Simulation summary

Mg2Sc4Zr3N9 [Immm], spin-orbit: if heavy by phonons alone in r2SCAN, at 300 K => phonon-limited electrical resistivity at 300 K 20.74 μΩ·cm, electron mean free path λ at 300 K (r2SCAN, with any SOC correction) 17.0 nm
rhombohedral Ba2Cu3 [R-3m, No. 166], spin-orbit: if heavy by phonons alone in r2SCAN, at 300 K => phonon-limited electrical resistivity at 300 K 28.16 μΩ·cm, electron mean free path λ at 300 K (r2SCAN, with any SOC correction) 10.0 nm